formula & space group & functional & result \\
\hline
Cs2Bi2ZnSe5 & Pnma & r2SCAN+rVV10 & hole mass parallel to the c-axis 0.80 mₑ; mh* along b 0.94 mₑ; a-axis hole mass mh,a 18 mₑ \\
Sr2Zn(BO3)2 & C2/m & r2SCAN & mh* along b 0.61 mₑ; hole effective mass at 15° from the a axis 3.7 mₑ; m* of holes at 15° from the normal to (001) 13 mₑ \\
RbAgO & I4/mmm & HSE06 & computed band gap 2.9 eV \\
PaNbVO6 & P-31c & r2SCAN+U & magnetic moment per atom 0.0 μB per atom \\
Co3FeSe4 & Cm & r2SCAN & Co 3d orbital occupancy per atom 7.6; Co 3d-band center vs. EF (occupied states) -2.73 eV; Fe 3d orbital occupancy per atom 6.5; Fe 3d-band center vs. EF (occupied states) -3.52 eV; Se 4p orbital occupancy per atom 4.7; Se 4p-band center vs. EF (occupied states) -3.78 eV \\
La6ScIn2 & C2/m & r2SCAN & E_form -0.3 eV atom⁻¹ \\
Hf2CoAs2 & P63/mmc & r2SCAN & m(Co) 0.83 Bohr magnetons \\
Y2IrPtAl4 & Amm2 & r2SCAN & mean Bader effective charge QB of Y 1.69 e; mean Bader effective charge QB of Ir -4.35 e; mean Bader effective charge QB of Pt -3.97 e; mean Bader effective charge QB of Al 1.24 e \\
HfVSi2O7 & C2 & r2SCAN+U & bandgap pressure coefficient αP -26.0 meV/GPa; computed change in band gap per unit volumetric strain 4.19 eV; computed direct band gap deformation potential ∂Eg,dir/∂ln V 4.23 eV; d ln μ/d ln V of the magnetic moment μ 0.05; bulk modulus B 161 GPa \\
YScNiRu & F-43m & r2SCAN & ⟨V_Bader⟩(Y) 14.2 Å^3; ⟨V_Bader⟩(Sc) 11.1 Å^3; ⟨V_Bader⟩(Ni) 19.6 Å^3; ⟨V_Bader⟩(Ru) 25.9 Å^3 \\
La10Ge3Sb3 & P-62m & r2SCAN & G 28.2 GPa; E 71.6 GPa; Poisson's ratio 0.27; ρ 6.39 g/cm³; bulk modulus B 51.1 GPa; A^U 0.06 \\
CuMo2O7 & P2/c & HSE06 & largest magnitude of the magnetisation integrated over one Cu-centred atomic sphere 0.79 Bohr magnetons \\
Nb7B4C4 & Immm & r2SCAN & ρλ product along the least favorable axis 61.7 ×10⁻¹⁶ Ω m² \\
YZnGe & P-6m2 & r2SCAN & E_form -0.8 eV atom⁻¹ \\
K3PaV2S6 & C2/m & r2SCAN & E_above_hull 11 meV per atom; E_coh 4.60 eV atom⁻¹; ρ 3.92 g/cm³; formation energy with SOC -1.606 eV atom⁻¹ \\
BaZr4(AsO4)6 & R-3 & r2SCAN & mean Bader effective charge QB of Ba 1.71 e; mean Bader effective charge QB of Zr 2.79 e; mean Bader effective charge QB of As 2.92 e; mean Bader effective charge QB of O -1.27 e \\